Simulation summary

* LuY(BO3)2 (P-1): r2SCAN0 electronic contribution to the dielectric constant 2.98, lowest zone-center optical phonon frequency -63 1/cm, highest zone-centre phonon wavenumber with the longitudinal-optical (LO) correction 1451 1/cm
* Ca2InO4H3 (#160): HSE theoretical smallest direct band-gap energy E_g,dir 2.10 eV
* PbZnTe2 (R3m), temperature: 600, bands: hse06, carriers: holes, doping: 19: AMSET without the carriers' screening of phonons (r2SCAN's bands fitted to HSE06's, with spin-orbit coupling) AMSET-predicted Seebeck coefficient α at n_h = 10¹⁹ cm⁻³ and T = 600 K 307 μV K⁻¹, maximum p-type power factor at 600 K from AMSET 5.7 μW/(cm K²), maximum p-type power factor along the best axis at 600 K from AMSET 6.9 μW/(cm K²), thermoelectric power factor (PF) anisotropy ratio, best/worst axis, with hole doping optimized for the best axis (AMSET, T = 600 K) 1.9, maximum p-type thermoelectric figure of merit at 600 K (assumed κ_L) 0.24
* CsSn2GeSb3 (Pnma): HSE formation energy -0.2 eV/atom